## Sc2S2Se [R-3m]
SG4 results
remark: doubtful: it includes the strain energy of another functional's geometry
heat of formation: -1.76 eV/atom